DFT results

Q: What does r²SCAN give for the Ni3P-type Ta$_{3}$Ge(110) surface?
A: The work function is 3.9 eV.

Q: What does r²SCAN give for the (10-13) surface of DyZnGa (P63/mmc)?
A: The work function is 3.5 eV.

Task: estimate the r²SCAN result for the V$_{5}$GaC$_{2}$(121) surface (Immm).
Answer: work function 4.2 eV

Q: What does LDA give for the (110) surface of ZrOs (Pm-3m)?
A: The work function is 4.5 eV.

Task: estimate the r²SCAN result for the Ti$_{5}$CoSb$_{2}$(100) surface (I4/mcm).
Answer: work function 4.0 eV

Task: estimate the r²SCAN result for the CaYAl$_{4}$(110) surface (F$\bar{4}$3m).
Answer: work function 3.9 eV

Task: estimate the r²SCAN result for the CaPd$_{2}$Al$_{3}$(11$\bar{2}$0) surface (P6/mmm).
Answer: work function 4.0 eV

Q: What does r2SCAN+rVV10 give for the PtSbI(100) surface (P4$_{2}$/mmc)?
A: The work function is 6.1 eV.

Q: What does r²SCAN give for the (013) surface of ZrVW (Imma)?
A: The work function is 3.8 eV.

Task: estimate the r²SCAN result for the YHf$_{3}$N$_{4}$(10$\bar{1}$0) surface (P6$_{3}$/mmc).
Answer: work function 3.0 eV

Task: estimate the r²SCAN result for the HfZr$_{4}$C$_{4}$(011) surface (P$\bar{1}$).
Answer: work function 2.9 eV

Q: What does r2SCAN+rVV10 give for the Sc$_{3}$AlN$_{2}$(10$\bar{1}$0) surface (P6$_{3}$/mmc)?
A: The work function is 3.1 eV.

Task: estimate the r²SCAN result for the YB$_{4}$(221) surface (P4/mbm).
Answer: work function 4.0 eV
Experimentally, YB4 (phase not stated) has a work function of 3.45 eV (1890 K, effective work function, approximate, thermionic emission).

Q: What does r²SCAN give for the Pr$_{2}$InGe$_{2}$(211) surface (P4/mbm)?
A: The work function is 3.6 eV.

Task: estimate the r²SCAN result for the PbGe$_{7}$(100) surface (P$\bar{4}$3m).
Answer: work function 4.5 eV

Task: estimate the r²SCAN result for the (101) surface of Tb2Ir2Sn (C2/c).
Answer: work function 3.7 eV

Task: estimate the r²SCAN result for the YMoN$_{2}$(31$\bar{1}$) surface (C2/m).
Answer: work function 2.2 eV

Task: estimate the r²SCAN result for the ThPb(001) surface (I4$_{1}$/amd).
Answer: work function 3.4 eV

Task: estimate the vdW-DF3-opt2 result for the SnTe$_{2}$(0001) surface (P$\bar{3}$m1).
Answer: work function 5.2 eV

Q: What does r²SCAN give for the NiGaSn(110) surface (F$\bar{4}$3m) (no spin)?
A: The work function is 4.6 eV.

Task: estimate the r²SCAN result for the Yb$_{4}$Ni$_{2}$C$_{5}$(120) surface (Pmm2).
Answer: work function 2.8 eV

Q: What does r²SCAN give for the (11-23) surface of corundum-type Ti2O3 (R-3c)?
A: The work function is 2.9 eV.
As measured, Ti2O3 (R-3c) has a work function of 3.9 eV (single crystal, (10-12) face, UHV cleaved).

Task: estimate the vdW-DF3-opt2 result for the (010) surface of HfTe5 (Cmcm).
Answer: work function 4.7 eV

Q: What does r2SCAN+rVV10 give for the (11-21) surface of RuB (P-6m2)?
A: The work function is 4.6 eV.